Simulation summary

At the GGA-PBE level, CuSb2Se4 in P-3m1, #164 shows a density of 5.49 g/cm³, an energy above competing phases of 19 meV/atom, a cohesive energy of 2.98 eV/atom and a states at Fermi level of 0.37 per eV per atom.
According to r²SCAN, LaAl4C3N in Cm has a density of 4.39 g/cm³, an energy above competing phases of -2 meV/atom and a cohesive energy of 5.70 eV/atom.
At the GGA-PBE level, fluorite PaO2 shows a density of 10.77 g/cm³, an energy above competing phases of -94 meV/atom, a cohesive energy of 7.95 eV/atom and a states at Fermi level of 0.94 per eV per atom. Experiment gives it a density of 10.45 g/cm³ (298 K).
At the r²SCAN level, Ca3(PO4)2 in R-3m shows a density of 3.48 g/cm³ and a cohesive energy of 5.87 eV/atom. In the lab, Ca3(PO4)2 (R-3m) shows a density of 3.47 g/cm³ (tuite). In the lab, Ca3(PO4)2 (phase not stated) shows a cohesive energy of 7278 kJ/mol (298 K, enthalpy of atomisation at 298.15 K).
According to r²SCAN, MgZnO2 in R-3m, #166 has a density of 5.32 g/cm³, an energy above competing phases of 50 meV/atom and a cohesive energy of 4.47 eV/atom.
According to r²SCAN+rVV10, CsSnCl3 in Pnma, #62 has a density of 3.57 g/cm³, an energy above competing phases of 23 meV/atom and a cohesive energy of 3.34 eV/atom. In experiments on CsSnCl3 (monoclinic, P21/c), the density is 3.45 g/cm³ (single crystal, directly measured density).
At the r²SCAN level, Ni4As5 in P-6m2, #187 shows a density of 7.34 g/cm³, a cohesive energy of 3.90 eV/atom and a states at Fermi level of 0.48 per eV per atom.
According to r²SCAN, Ni3OsIr2Pt2 in P4/nmm, #129 has a density of 17.92 g/cm³, an energy above competing phases of 27 meV/atom, a cohesive energy of 6.01 eV/atom and a states at Fermi level of 0.99 per eV per atom.
At the r²SCAN+rVV10 level, Ta7Mo2Tl in P4/nmm, #129 shows a density of 15.18 g/cm³, a cohesive energy of 7.27 eV/atom and a states at Fermi level of 0.82 per eV per atom.
At the r²SCAN level, CsKTl2Cl4 in I4mm shows a density of 4.84 g/cm³, an energy above competing phases of 33 meV/atom and a cohesive energy of 3.04 eV/atom.
At the r²SCAN+rVV10 level, NbMoO5Cl in P2_1, #4 shows a density of 3.91 g/cm³ and a cohesive energy of 5.85 eV/atom.
According to r²SCAN, ThCu2 in P6/mmm has a density of 10.36 g/cm³, a cohesive energy of 4.76 eV/atom and a states at Fermi level of 0.61 per eV per atom.
According to GGA-PBE, BaLu4Rh5 in P4/mmm, #123 has a density of 11.04 g/cm³, an energy above competing phases of 56 meV/atom, a cohesive energy of 5.45 eV/atom and a states at Fermi level of 0.47 per eV per atom.
At the r²SCAN level, Mg3ZnO4 in Cmmm, #65 shows a density of 4.47 g/cm³, an energy above competing phases of 24 meV/atom and a cohesive energy of 4.86 eV/atom.
According to r²SCAN, K4NaAlO4 in I222, #23 has a density of 2.61 g/cm³ and a cohesive energy of 3.85 eV/atom.
According to r²SCAN, Na3La2Th in P-3m1, #164 has a density of 4.40 g/cm³, an energy above competing phases of 33 meV/atom, a cohesive energy of 2.81 eV/atom and a states at Fermi level of 0.81 per eV per atom.
At the GGA-PBE level, YO in Fm-3m shows a density of 6.21 g/cm³, an energy above competing phases of 201 meV/atom, a cohesive energy of 6.43 eV/atom and a states at Fermi level of 0.41 per eV per atom.
At the r²SCAN+rVV10 level, KBCl4 in P21 shows a density of 2.12 g/cm³, an energy above competing phases of -49 meV/atom and a cohesive energy of 3.67 eV/atom.
According to r²SCAN+rVV10, Na2SnO3 in C2/m, #12 has a density of 4.97 g/cm³, an energy above competing phases of -118 meV/atom and a cohesive energy of 4.36 eV/atom.
According to r²SCAN, C40 VSi2 in P6_222, #180 has a density of 4.75 g/cm³, an energy above competing phases of -115 meV/atom, a cohesive energy of 5.13 eV/atom and a states at Fermi level of 0.52 per eV per atom. Measurements on it find a density of 4.7 g/cm³ (hexagonal).
At the GGA-PBEsol level, LuPdAg2 in P4/mmm shows a density of 11.44 g/cm³ and a states at Fermi level of 0.61 per eV per atom.
At the r²SCAN level, B2 RhAl shows a density of 8.17 g/cm³, an energy above competing phases of -177 meV/atom, a cohesive energy of 5.68 eV/atom and a states at Fermi level of 0.22 per eV per atom. As measured, it has a density of 8.1 g/cm³ (X-ray).
According to r²SCAN+rVV10, CeN2H2 in P-3m1, #164 (NSP calculation) has a density of 4.72 g/cm³ and a cohesive energy of 4.59 eV/atom.
At the r²SCAN+rVV10 level, ZrTiAs in I4/mmm shows a density of 6.75 g/cm³, an energy above competing phases of -91 meV/atom, a cohesive energy of 5.77 eV/atom and a states at Fermi level of 0.45 per eV per atom.